Simulation summary

We ran r2SCAN+rVV10 on Cd$_{2}$Rb$_{3}$Cl$_{4}$F$_{3}$ (Imm2, No. 44) and found that its ΔE$_{f}$ is -2.3 eV/atom.